Calculated properties

When atomic Br_ads on the (111) face of copper (space group Fm-3m, cubic) (unreconstructed, with the B step (close-packed, with a triangular microfacet), on the vicinal (332) surface with terraces 11.7 Å wide, one Br per 7.6 Å of step, with Br at the step, in an fcc hollow, bonded to 2 Cu of the step's edge and 1 Cu of the terrace) is calculated with GGA-PBEsol, the height above the unrelaxed step edge is 1.89 Å, the offset from the unrelaxed step edge towards the lower terrace is -0.43 Å and the shortest Br-Cu distance is 2.40 Å.